B1 N1 (F-43m), Cr-on-B substitution, charge 0, spin 3/2, about C2v symmetry, nucleus: B with 4 N at 1.53 to 1.58 Å, 2.66 Å from the atom with the most spin, mean of 4 alike by r2SCAN on HSE06 geometries (remark: the sign means little, as η is near 1) => CQ(¹¹B) -0.23 MHz